Simulation summary

hydrogenated amorphous silicon (a-Si:H) containing 10% hydrogen (H12Si108 supercell), reaction Si-Si + HBr → Si-Br + H-Si of one molecule with one Si-Si bond, at one 2.43 Å bond picked for a low product, with the attacked Si bonded to 4 Si, and the leaving Si to 4 Si at angles of 62°, 91° and 119° to the bond
functional: r²SCAN+rVV10
remark: a learned potential made the glass; some cells of the glass have a lower form; the molecule falls apart with no barrier
zero-point energy correction to the reaction energy (relative to the free gas and the empty glass): 0.08 eV